Computed values

The reaction Hf(NMe2)4 → C8H23HfN4* + H* (by C-H scission; Hf(NMe2)4 = tetrakis(dimethylamido)hafnium) at a full inhibitor layer of aniline (bound by aniline → C6H6N* + ½ H2; 2.7 per nm²) on bare W(110) (1.48 nm² cell, gas at 10 Pa) was studied in transition-state theory on optB88-vdW//r2SCAN+rVV10 (remark: not checked against measurements; an unconfirmed saddle; the inhibitors move aside, over an unknown barrier; with estimated vibrations), where its log k (base 10, k in s⁻¹) for the surface reaction from the adsorbed state at 250 °C equals -1.6.
Within transition-state theory on rev-vdW-DF2//r2SCAN+rVV10, the reaction C5H7O2* + H2O → Hacac + OH* at a full inhibitor layer of acetylacetone (enol) (bound by Hacac → C5H7O2* + H*; 2.6 per nm²) on bare C54-TiSi2(001) (1.57 nm² cell, gas at 10 Pa) (remark: r2SCAN+rVV10 missed its lab check on layers' densities and losses; the slab has a lower form) is found to have a log10 γ (γ = reaction probability per collision) at 250 °C of -10.4.
Within transition-state theory on rev-vdW-DF2//r2SCAN+rVV10, HfCl4 adsorbed on a full inhibitor layer of (dimethylamino)trimethylsilane (bound by SiMe3(NMe2) + H* → SiC3H9* + C2H7N; 3.4 per nm²), less one molecule per cell, on Si(100)-(2×1), with one OH and one H on each dimer, and every OH on the same side of the row (1.18 nm² cell) (remark: not checked against measurements; with estimated vibrations) is found to have an Arrhenius activation energy of molecular desorption at 250 °C of 0.80 eV, a log10 of the first-order rate constant for molecular desorption in s⁻¹ at 150 °C of 8.6, a log10 of the first-order rate constant for molecular desorption in s⁻¹ at 250 °C of 10.5 and a log10 of the first-order rate constant for molecular desorption in s⁻¹ at 350 °C of 11.7.
The reaction RuO4 → RuO3* + O* at a full inhibitor layer of ethanethiol (bound by EtSH → C2H5S* + ½ H2; 6.3 per nm²) on clean ruthenium (0001) surface (surface cell area 1.57 nm², p = 10 Pa) was studied in transition-state theory on r2SCAN+rVV10 (remark: not checked against measurements; each molecule is taken to wait as the bound ion; from a constrained structure, not a true saddle; the adsorbed precursor is ionized, so this holds only at about one per cell; the inhibitors move aside, over an unknown barrier; the rate leaves out the wait in a deeper state, so may be far too fast; the top may be a constrained point on the way into the layer; with estimated vibrations), where its lg(r$_{net}$ / s⁻¹) per site, competing pathways excluded, T = 150 °C equals -0.4, its lg(r$_{net}$ / s⁻¹) per site, competing pathways excluded, T = 250 °C equals 1.8 and its lg(r$_{net}$ / s⁻¹) per site, competing pathways excluded, T = 350 °C equals 2.8.
The reaction O-[C3H9Si]* + LaCp3 → O-La(C5H5)2* + [C3H9Si]C5H5 (LaCp3 = tris(cyclopentadienyl)lanthanum) at a full inhibitor layer of (dimethylamino)trimethylsilane (bound by SiMe3(NMe2) + H* → SiC3H9* + C2H7N; 2.5 per nm²) on amorphous HfO$_{2}$ with 6.7×10¹⁴ OH/cm² (surface cell area 1.19 nm², p = 10 Pa) was studied in transition-state theory on rev-vdW-DF2//r2SCAN+rVV10 (remark: not checked against measurements; one patch of a glass that a learned potential made; with estimated vibrations), where its lg(r$_{net}$ / s⁻¹) per site, competing pathways excluded, T = 150 °C equals -28.0, its lg(r$_{net}$ / s⁻¹) per site, competing pathways excluded, T = 250 °C equals -23.1 and its lg(r$_{net}$ / s⁻¹) per site, competing pathways excluded, T = 350 °C equals -19.7.
Within transition-state theory on optB88-vdW//r2SCAN+rVV10, (cyclopentadienyl)tris(dimethylamido)hafnium adsorbed on a full inhibitor layer of butanoic acid (bound by nPrCOOH → C4H7O2* + ½ H2; 6.1 per nm²) on clean copper (111) surface (surface cell area 1.48 nm², p = 10 Pa) (remark: not checked against measurements; with estimated vibrations) is found to have a base-10 logarithm of the equilibrium fractional coverage of the intact adsorbate at 250 °C, without reactions of -8.9.
The reaction C6H11O* + H2O → C6H12O + OH* at a full inhibitor layer of 3-hexyne (bound by hexyne + H* → C6H11*; 2.7 per nm²) on amorphous MoO$_{3}$ with an OH density of 4.1 nm⁻², as a model of native Mo oxide (simulation cell cross-section 1.46 nm²) was studied in optB88-vdW//r2SCAN+rVV10 (remark: r2SCAN+rVV10 missed its lab check on layers' densities and losses; one patch of a glass that a learned potential made; the reference surface relaxed to a lower form), where its ΔE$_{r}$ for forming the adsorbed products from the non-interacting reactants equals -0.11 eV, its reaction energy from the separated reactants to the separated products equals 0.78 eV and its energy of desorption of the volatile product equals 0.89 eV.
Within r2SCAN+rVV10, the reaction Co(CO)3(NO) → Co(CO)2(NO)* + CO* on bare TiN(100) (1.16 nm² cell) (remark: this method missed its lab check on barriers; from a constrained structure, not a true saddle; its electronic state is in doubt) is found to have an apparent activation energy relative to the separated reactants of -1.69 eV.
The reaction O-H* + Ru(EtCp)2 → O-Ru(EtCp)* + EtCpH (Ru(EtCp)2 = bis(ethylcyclopentadienyl)ruthenium) at a full inhibitor layer of (dimethylamino)trimethylsilane (bound by SiMe3(NMe2) + H* → SiC3H9* + C2H7N; 2.8 per nm²) on native oxide of Co metal (wurtzite CoO(0001) model, 5.7 bridging OH groups per nm²) (surface cell area 1.40 nm², p = 10 Pa) was studied in transition-state theory on optB88-vdW//r2SCAN+rVV10 (remark: not checked against measurements; from a constrained structure, not a true saddle; this method nearly closes the oxide's gap; with estimated vibrations), where its log k (base 10, k in s⁻¹) for the surface reaction from the adsorbed state at 250 °C equals -38.9.
Within transition-state theory on rev-vdW-DF2//r2SCAN+rVV10 (no better than guessing on published processes), the initial uptake of tricarbonyl(trimethylenemethane)ruthenium with no inhibitor on bare Cu(110) versus amorphous SiO2 with 4.1 OH per nm² (precursor at 10 Pa) (remark: this method missed its lab check on sticking probabilities; first steps on ideal surfaces, not a film's selectivity; one patch of a glass that a learned potential made; the limits are for a further step that takes 1 s or no time; the reference surface relaxed to a lower form; the slab has a lower form; this approach missed its lab check on selectivity; uptake on Cu(110) may be too high) is found to have a log10 uptake-rate ratio, Cu(110) over SiO$_{2}$, at 250 °C (lower bound) of 7.9, a log10 uptake-rate ratio, Cu(110) over SiO$_{2}$, at 350 °C (lower bound) of 7.5, a maximum log10 ratio of uptake rates, Cu(110) over SiO$_{2}$, at 250 °C (upper bound) of 10.3 and a maximum log10 ratio of uptake rates, Cu(110) over SiO$_{2}$, at 350 °C (upper bound) of 11.6.
Within r2SCAN+rVV10, bis(cyclopentadienyl)dimethylhafnium adsorbed on clean cobalt (0001) surface (simulation cell cross-section 0.84 nm²) is found to have a supercell dipole moment change due to adsorption, positive when the positive end points to the vacuum of 1.06 e Å, a work function change upon adsorption of -2.28 eV, a ZPVE contribution to the adsorption energy of -0.02 eV and a harmonic-limit adsorption entropy at 250 °C, 1 bar of -205 J/(mol K).
The reaction EtOH → OEt* + H* (by O-H scission, on the surface's metal atoms; EtOH = ethanol) on bare cubic TaN(100), distorted (1.54 nm² cell, gas at 10 Pa) was studied in transition-state theory on r2SCAN+rVV10 (remark: this method missed its lab check on sticking probabilities; a structure isn't fully relaxed; the ideal slab's distortion is peculiar to this cell), where its lg(r$_{net}$ / s⁻¹) per site, competing pathways excluded, T = 150 °C equals 4.5, its lg(r$_{net}$ / s⁻¹) per site, competing pathways excluded, T = 250 °C equals 4.5, its lg(r$_{net}$ / s⁻¹) per site, competing pathways excluded, T = 350 °C equals 4.4 and its lg(r$_{net}$ / s⁻¹) per site, competing pathways excluded, T = 450 °C equals 4.1.
Within transition-state theory on optB88-vdW//r2SCAN+rVV10, the reaction O-[C3H9Si]* + Mo(MeCp)(CO)2(NO) → O-Mo(CO)2(NO)* + [C3H9Si]MeCp (Mo(MeCp)(CO)2(NO) = dicarbonyl(methylcyclopentadienyl)(nitrosyl)molybdenum) at a full inhibitor layer of (dimethylamino)trimethylsilane (bound by SiMe3(NMe2) + H* → SiC3H9* + C2H7N; 2.8 per nm²), less one molecule per cell, on amorphous SiO$_{2}$ with 4.1×10¹⁴ OH/cm² (surface cell area 1.45 nm², p = 10 Pa) (remark: not checked against measurements; a higher saddle may lie on the way; an unconfirmed saddle; one patch of a glass that a learned potential made; the slab has a lower form; with estimated vibrations) is found to have a lg(r$_{net}$ / s⁻¹) per site, competing pathways excluded, T = 150 °C of -34.8, a lg(r$_{net}$ / s⁻¹) per site, competing pathways excluded, T = 250 °C of -28.4 and a lg(r$_{net}$ / s⁻¹) per site, competing pathways excluded, T = 350 °C of -24.0.
Dichlorobis(cyclopentadienyl)hafnium adsorbed on non-crystalline RuO$_{2}$ skin on Ru(0001) carrying 3.8 OH groups per nm² (native oxide of ruthenium, modelled) (simulation cell cross-section 1.57 nm²) was studied in RPBE//r2SCAN+rVV10 (remark: not checked against measurements; includes a rearrangement of the surface; its electronic state is in doubt; one patch of a glass that a learned potential made), where its adsorption energy of the intact molecule, negative when bound equals 0.74 eV.
Within transition-state theory on ωB97M-V//r2SCAN+rVV10, the reaction MoO2(acac)* + H2 → MoHO2* + Hacac on hydroxylated monoclinic ZrO2(-111), with 4.5 bridging OH per nm², carrying the product of O-H* + MoO2(acac)2 → O-MoO2(acac)* + Hacac (1.33 nm² cell, gas at 10 Pa) (remark: not checked against measurements) is found to have a lg(r$_{net}$ / s⁻¹) per site, competing pathways excluded, T = 150 °C of -15.7, a lg(r$_{net}$ / s⁻¹) per site, competing pathways excluded, T = 250 °C of -12.2, a lg(r$_{net}$ / s⁻¹) per site, competing pathways excluded, T = 350 °C of -9.8 and a lg(r$_{net}$ / s⁻¹) per site, competing pathways excluded, T = 450 °C of -8.0.
The reaction Ru(EtCp)2 → Ru(EtCp)* + EtCp* (Ru(EtCp)2 = bis(ethylcyclopentadienyl)ruthenium) at a full inhibitor layer of aniline (bound by aniline → C6H6N* + H*; 2.7 per nm²), less one molecule per cell, on clean a-Al$_{2}$O$_{3}$ surface (surface cell area 1.11 nm², p = 10 Pa) was studied in transition-state theory on rev-vdW-DF2//r2SCAN+rVV10 (remark: not checked against measurements; an unconfirmed saddle; crowded by its periodic images; one patch of a glass that a learned potential made; with estimated vibrations), where its log k (base 10, k in s⁻¹) for the surface reaction from the adsorbed state at 250 °C equals -25.8.